DFT results

At the r²SCAN level, Sc2RhZn in P4/mmm shows a phonon-limited resistivity at 300 K of 16.0 μΩ cm.
According to r²SCAN, cubic Co₃Ge in Pm3̄m has a lattice constant a of 3.592 Å, a density of 8.940 g/cm³ and a mean distance to the nearest neighbour of 2.540 Å.
According to GGA-PBEsol, tetragonal BaCaIn₂Al₂Te₈ in P422 (-3% biaxial strain parallel to (001)) has a lowest optical phonon at the zone centre (negative if imaginary) of 39.08 cm⁻¹.
At the HSE level, tetragonal Nb₃IrPt₂ in P4/mmm shows a formation energy of -0.75 eV/atom.
At the r²SCAN level, trigonal Sr₂SnSe₃ in P3̄m1 shows a formation energy of -1.69 eV/atom.
According to MS-PBEl, hexagonal TaSiC₂ in P6₃mc has a density of states within about 0.2 eV of the Fermi level of 0.327 states/eV per atom.
At the r2SCAN+rVV10+SOC level, monoclinic K₂ThCl₄IBr in Cm shows a volume of 33.7 Å³/atom.
According to GGA-PBEsol, monoclinic BaSrBi₂O₂S₃ in Cm has a transverse speed of sound in a polycrystal of 1.984 km/s and an elastic Debye temperature of 231.1 K.
At the DFT-LDA level, orthorhombic NiRu₃Co₄ in C222 shows a density of states within about 0.2 eV of the Fermi level of 1.521 states/eV per atom, a spin polarisation near the Fermi level of -8.32 % and a largest spin moment on one atom of 1.072 μB.
According to GGA-PBEsol, monoclinic InGa₃P₂As₂ in Pm has a volume of 22.6 Å³/atom.
At the HSE level, cubic TaRhCoCu in F4̄3m shows a lowest optical phonon at the zone centre (negative if imaginary) of 169.8 cm⁻¹.
According to PET-OMat-S (machine-learned potential), rhombohedral CsLaIn₂Br₆ in R3 (remark: without LO-TO splitting) has a highest zone-center phonon frequency of 143 cm-1.
At the r²SCAN level, Hf2ZrNb6Mo3 in Cmmm shows a bulk modulus of 160 GPa.
At the SCAN level, cubic MgZrIrTl in F4̄3m shows a formation energy of -0.42 eV/atom.
At the HSE level, tetragonal LaTi₂Si₄ in I4/mmm shows a theoretical band gap of 0.00 eV.
At the r²SCAN level, ZrHf3C4 in Pmmm (on the lattice of ZrNb3C4) shows a density of states within about 0.2 eV of the Fermi level of 0.118 states/eV per atom.
At the r²SCAN level, monoclinic RbCs₂K₂F₅ in C2/m shows a density of 3.826 g/cm³, a mean distance to the nearest neighbour of 2.733 Å, a lattice constant a of 13.29 Å, a lattice constant b of 4.003 Å, a lattice constant c of 9.833 Å and a β of the conventional cell of 119.5 °.
According to r²SCAN, rhombohedral Zr₂C in R3̄m has a density of 6.206 g/cm³, a lattice constant a of 3.340 Å, a lattice constant c of 16.16 Å and a mean distance from the Zr site to its 3 nearest neighbours of 2.300 Å.
At the GGA-PBEsol level, HfNbMo2N4 in P3m1 shows an elastic constant C44 of 114.1 GPa, a Poisson's ratio (Hill average) of 0.306, a longitudinal speed of sound in a polycrystal of 7.124 km/s, a transverse speed of sound in a polycrystal of 3.766 km/s and an elastic Debye temperature of 575.0 K.
According to HSE, orthorhombic Rh₂CdGa₃ in Fmmm has a bulk modulus of 123 GPa.
According to revTPSS, trigonal HfTi₂NbN₄ in P3m1 has a formation energy of -1.56 eV/atom.
According to GGA-PBEsol, tetragonal Hf₂SiGeO₈ in I4̄m2 has a mean electronic relative permittivity of 4.161, a long-wavelength refractive index (mean over directions) of 2.040 and a birefringence (extraordinary less ordinary index) of 0.087.
According to DFT-LDA, BaPt2 in Fd-3m has a density of states within about 0.2 eV of the Fermi level of 0.568 states/eV per atom.
According to r²SCAN, Zn5SSe4 in R3m (+1.2% biaxial strain in the (11-20) plane) has an energy relative to the unstrained cell of 2.534 meV/atom and a mean in-plane stress, positive in tension of 1.517 GPa.
At the r²SCAN level, monoclinic Ni₄NbWAl₆ in C2/m (remark: without LO-TO splitting) shows a highest zone-center phonon frequency of 443 cm-1.
According to r²SCAN, hexagonal Ti₃Rh₂CoAl₃ in P6̄2m has a density of states within about 0.2 eV of the Fermi level of 0.496 states/eV per atom, a spin polarisation near the Fermi level of 11.17 % and a largest spin moment on one atom of 0.763 μB.
According to DFT-LDA, tetragonal InSc₃Ag₂ in P4/mmm has a density of states within about 0.4 eV of the Fermi level of 0.969 states/eV per atom.
At the rVV10 level, B2Cl3I3 in Pm (at 4.5 GPa) (remark: without LO-TO splitting) shows a highest zone-center phonon frequency of 871 cm-1.
At the GGA-PBEsol level, orthorhombic ScGaAl₂N₄ in Cmmm shows a mean electron effective mass of 0.52 m_e.
According to GGA-PBEsol, rhombohedral In₅N₂P₂As in R3m (+1.6% biaxial strain parallel to (0001)) has a density of states within about 0.2 eV of the Fermi level of 0.086 states/eV per atom, an energy relative to the unstrained cell of 4.740 meV/atom and a mean in-plane stress, positive in tension of 2.111 GPa.
According to GGA-PBEsol, triclinic TaNbW₂Mo₈ in P1̄ (-1.2% biaxial strain parallel to (100)) has a volume of 15.5 Å³/atom.
At the GGA-PBEsol level, Mg2Pd2Sn in Immm (on the lattice of Mg2Pd2Ga) shows a density of states within about 0.2 eV of the Fermi level of 0.386 states/eV per atom.